With r2SCAN+rVV10, we obtain for NpRa2S4 (space group Pbam) a CBM effective mass of 9.30 m₀. With r²SCAN, we obtain for PbCaRbF7 (space group Cmcm) a CBM effective mass of 0.96 m₀. Calculations on TaY3O7 (space group P1) with r²SCAN yield a CBM effective mass of 6.80 m₀. Calculations on C7H7NO6Sr (space group P-1) with r2SCAN+rVV10 yield a CBM effective mass of 6.20 m₀. With r2SCAN+rVV10, we obtain for C14H10O2N4 (space group P-1) a CBM effective mass of 3.90 m₀. With r²SCAN, we obtain for CaPtF6 (space group C2/m) a CBM effective mass of 3.50 m₀. With r2SCAN+rVV10, we obtain for C16H12N3O4Re (space group P-1) a CBM effective mass of 15.00 m₀. Calculations on HgCuAgF6 (space group P42nm) with r²SCAN yield a CBM effective mass of 1.90 m₀. Calculations on NiZnGeO4 (space group P4122) with r2SCAN+U yield a CBM effective mass of 0.30 m₀. With r2SCAN+rVV10, we obtain for CaSn5Te6 (space group C2/m) a CBM effective mass of 0.21 m₀. With r2SCAN+rVV10, we obtain for Hg2SbF5 (space group P1) a CBM effective mass of 1.40 m₀. With r2SCAN+U, we obtain for Pu2CoCdO8 (space group Cmmm) a CBM effective mass of 3.50 m₀. With r²SCAN, we obtain for Al2Ba3F12 (space group Pnnm) a CBM effective mass of 0.50 m₀. Calculations on Ca3Se2S (space group Immm) with r2SCAN+rVV10 yield a CBM effective mass of 0.41 m₀. Calculations on AuLaOSe (space group P21) with r2SCAN+rVV10 yield a CBM effective mass of 0.83 m₀. Calculations on WO2Br2 (space group Cc) with r2SCAN+rVV10 yield a CBM effective mass of 0.62 m₀. With r2SCAN+rVV10, we obtain for K3Y3PaS8 (space group R-3m) a CBM effective mass of 0.90 m₀. Calculations on BeBa2O3 (space group Cmce) with r²SCAN yield a CBM effective mass of 0.80 m₀. With r2SCAN+U+rVV10, we obtain for VPbK2Cl6 (space group P-1) a CBM effective mass of 2.50 m₀. With r2SCAN+U, we obtain for TiZr3F15 (space group C2/c) a CBM effective mass of 9.90 m₀. Calculations on monoclinic LaS2 with r²SCAN yield a CBM effective mass of 0.45 m₀. With r2SCAN+U, we obtain for TbCrO4 (space group I41/a) a CBM effective mass of 2.10 m₀. With r2SCAN+rVV10, we obtain for FrScS2 (space group R-3m) a CBM effective mass of 0.52 m₀. With r2SCAN+U, we obtain for KMn(HSO4)(SO4)·2H2O (space group P1) a CBM effective mass of 0.53 m₀.